First-principles data

At the HSE06 hybrid DFT level, Zr_La in hexagonal lanthanum oxide (charge 0, spin 1/2, about Cs symmetry, nucleus: La with 7 O at 2.32 to 2.79 Å, 3.72 Å from the atom with the most spin) (remark: this charge is never the stable one) shows a N↑ − N↓ in the atom's Voronoi cell of 0.008 electrons, an atomic s spin population ρs (PAW sphere) of 0.001 electrons, a d contribution to the site's PAW-sphere spin magnetisation of 0.004 electrons and a f-electron spin density integrated over the atomic PAW sphere of 0.002 electrons.